Computed values

Crystal; Symmetry; Case; Theory; Remark; Result
rock-salt MnO; Fm-3m; (001) surface, 10.8 Å film; optB88-vdW; not the ground state; "DOS near E_F (about ±0.2 eV) 0.368 states/eV per atom; spin polarization P close to the Fermi level 34.07 %; maximum local spin moment 4.561 μB"
Al4GeO8; C2/m; (001) facet, 15.1 Å film; PET-MAD-S 1.6+D3(BJ) (machine-learned potential); -; γ_surf 1.95 J/m^2
PtHgSn; F-43m; -; DFT-PBEsol; -; "unit-cell edge length a 6.409 angstrom; density ρ 12.98 g/cm3; average nearest-neighbor distance ⟨d_NN⟩ 2.775 angstrom; min. internuclear distance 2.775 angstrom"
Sb2Te3; R-3m; freestanding sheet, 1 layer; DFT (LDA); -; electron affinity 4.36 eV
antifluorite Li2S; Fm-3m; (111) surface, 6.6 Å film; MACE-MPA-0+D3(BJ) (machine-learned potential); -; γ_surf 0.64 J/m^2
NbNiAl2; I-4m2; (100) surface, 3.8 Å film; DFT-PBE; -; "average nearest-neighbor distance ⟨d_NN⟩ 2.538 angstrom; slab thickness d between the centres of the outermost atoms 2.749 angstrom; min. internuclear distance 2.487 angstrom"
2H beta-GaSe; -; freestanding sheet, 3 layers; MACE-MPA-0+D3(BJ) (machine-learned potential); -; cleavage energy 0.34 J/m^2
ordered Sn0.25Ge0.75O2; Cmmm; neutral missing O atom (site 2 of 3), 24-atom cell, from the pure elements; DFT-PBE; doubtful: it includes the strain energy of another functional's geometry; E_f 3.81 eV